Computed values

formula; space group; system; method; result
AuLa3Mg3Pt2; P-62m; -; r²SCAN; "R(450 nm) 44 %; R(550 nm) 60 %; R(633 nm) 63 %; R(650 nm) 62 %"
Rb3PbF7; Cm; -; r²SCAN; "mean Rb Bader volume 26.6 Å3; mean Pb Bader volume 12.5 Å3; mean F Bader volume 16.7 Å3"
CeNp2Rb2S6; C2/m; 237Np Mössbauer spectroscopy; r²SCAN+rVV10; Np Mössbauer isomer shift with respect to NpAl2 14 mm/s
NiO4V; Cm; -; HSE06; calculated smallest valence-to-conduction band separation at the same k-point 1.60 eV
Br6KNaNp; P-31c; -; r²SCAN+U; "average Bader charge of K 0.87 e; average Bader charge of Na 0.88 e; average Bader charge of Np 2.20 e; average Bader charge of Br -0.66 e"
CCl18Cs2Sc7; R-3; -; r²SCAN+rVV10; "per-atom electron population of the occupied Cs(5p) states 6.0; occupied Cs 5p band center relative to the Fermi level -9.14 eV; per-atom electron population of the occupied Sc(3d) states 1.5; occupied Sc 3d band center relative to the Fermi level -4.78 eV; per-atom electron population of the occupied C(2p) states 3.6; occupied C 2p band center relative to the Fermi level -2.86 eV"
AuO2Y; R-3m; -; r²SCAN; formation energy from the elements -2.44 eV/atom
Cl4Co5Mo4Na2O16; P-1; -; r²SCAN+U; "C24 0.1 GPa; C25 -2.8 GPa; C26 3.1 GPa; C34 -3.5 GPa; C35 -4.4 GPa; C36 -1.7 GPa"
CsMnCmSe3; Cmcm; -; r²SCAN+rVV10; "effective mass of electrons along the crystallographic c axis 2.4 m_0; electron effective mass along a 4.5 m_0; electron effective mass m_e* along the b direction 18 m_0"
Ba2Mg3AgSn4; P-4m2; -; r²SCAN; "per-atom electron population of the occupied Ba(5p) states 6.0; occupied Ba 5p band center relative to the Fermi level -13.77 eV; per-atom electron population of the occupied Ag(4d) states 9.8; occupied Ag 4d band center relative to the Fermi level -4.51 eV; per-atom electron population of the occupied Sn(5s) states 1.7; occupied Sn 5s band center relative to the Fermi level -7.08 eV"
Y6Rh5Au; Cmmm; -; r²SCAN; "R(450 nm) 36 %; R(550 nm) 42 %; R(633 nm) 56 %; R(650 nm) 58 %"
CsKSiTe2Se; C2/m; -; r²SCAN+rVV10; "mean Cs Bader volume 41.1 Å3; mean K Bader volume 23.8 Å3; mean Si Bader volume 13.7 Å3; mean Te Bader volume 51.7 Å3; mean Se Bader volume 48.0 Å3"
Al6Au3Sr2; P-62m; -; r²SCAN; "shear modulus G 35.8 GPa; modulus of elasticity in tension 92.6 GPa; Poisson coefficient 0.29; mass per unit volume 6.56 g/cm³; hydrostatic bulk modulus 74.4 GPa; Ranganathan–Ostoja-Starzewski anisotropy index 0.05"
C3MnSc3; Cmcm; -; r²SCAN; "average Bader charge of Sc 1.69 e; average Bader charge of Mn 0.41 e; average Bader charge of C -1.82 e"
TbCuW2O8; P-1; -; r²SCAN; CBM effective mass 3.90 m_0
Tb2Rh3Sn5; Cmc21; -; r²SCAN; DOS at E_F with SOC 0.40 per eV per atom
C28H28Cl6Fe2N4O2S2; P-1; -; r²SCAN+rVV10; mean Cl Bader volume 30.6 Å3
Cl5Fr2NbS; I4mm; -; r²SCAN+rVV10; "m_e* in the ab plane 1.9 m_0; effective mass of electrons along the crystallographic c axis 9.7 m_0"
LaInGeSe4; P21; -; r²SCAN+rVV10 shifted to the HSE06 gap; "index of refraction for b-polarized light (589 nm) 3.12; index of refraction at 38° to the a-axis for a wavelength of 589 nm 3.20; refractive index n for 589 nm light polarised at 20° to the c axis 3.66"
HfMnRh2; Fm-3m; -; r²SCAN; "interband ε_2 at 3 eV 15; interband ε_2 at 5 eV 14"
MnFe2Co3; P4/mmm; -; r²SCAN; "C11 334 GPa; C12 146 GPa; C13 145 GPa; C33 321 GPa; C44 156 GPa; C66 157 GPa"
CeO7U2; C2/m; -; HSE06; calculated smallest valence-to-conduction band separation at the same k-point 1.77 eV
GaLa3Si; P2_1/m; -; r²SCAN; "shear modulus G 20.5 GPa; modulus of elasticity in tension 51.7 GPa; Poisson coefficient 0.26; mass per unit volume 6.08 g/cm³; hydrostatic bulk modulus 21.9 GPa; Ranganathan–Ostoja-Starzewski anisotropy index 10"
CsSnSbSe3; P21/m; 121Sb Mössbauer spectrum; r²SCAN+rVV10; "Sb Mössbauer isomer shift with respect to InSb -8.08 mm/s; Sb quadrupole coupling constant 2.03 mm/s; principal component of the electric field gradient at the antimony site -4.63 ×10²¹ V/m²; Sb quadrupolar asymmetry parameter η_Q 0.07"
Ga4PtRhSc2; Amm2; -; r²SCAN; "partial DOS of Sc 3d states at E_F per eV and Sc atom 0.84; partial DOS of Rh 4d states at E_F per eV and Rh atom 0.45; partial DOS of Pt 5d states at E_F per eV and Pt atom 0.21; partial DOS of Ga 4s states at E_F per eV and Ga atom 0.034; partial DOS of Ga 4p states at E_F per eV and Ga atom 0.32"
C12H8Br2N2O2; P2_1/c; -; r²SCAN+rVV10; "average Bader charge of C 0.05 e; average Bader charge of H 0.10 e; average Bader charge of O -0.55 e; average Bader charge of N -0.03 e; average Bader charge of Br -0.09 e"
CsMn(CO3)2; P-1; -; HSE06; calculated smallest valence-to-conduction band separation at the same k-point 3.03 eV
BaInPt2Zn; I-4m2; -; r²SCAN; "interband ε_2 at 0.5 eV 25; interband ε_2 at 0.75 eV 30; interband ε_2 at 1 eV 33; interband ε_2 at 1.25 eV 21; interband ε_2 at 1.5 eV 16; interband ε_2 at 2 eV 10"
Ag3In2GaSe6; C2; -; HSE06; "calculated smallest valence-to-conduction band separation at the same k-point 1.09 eV; calculated band gap with SOC 1.05 eV"
Al2CuSc; Cmcm; -; r²SCAN; "C11 195 GPa; C12 42.2 GPa; C13 94.8 GPa; C22 211 GPa; C23 54.3 GPa; C33 158 GPa"
C14H20N6NiS4; P-1; -; r²SCAN+rVV10; "energy above the ground-state hull 240 meV per atom; E_coh per atom 4.48 eV/atom; mass per unit volume 1.53 g/cm³"
Al4Fe15Zn; P4/mmm; -; r²SCAN; "per-atom electron population of the occupied Fe(3d) states 6.8; occupied Fe 3d band center relative to the Fermi level -2.60 eV; per-atom electron population of the occupied Zn(3d) states 9.9; occupied Zn 3d band center relative to the Fermi level -7.45 eV; per-atom electron population of the occupied Al(3p) states 2.6; occupied Al 3p band center relative to the Fermi level -3.95 eV"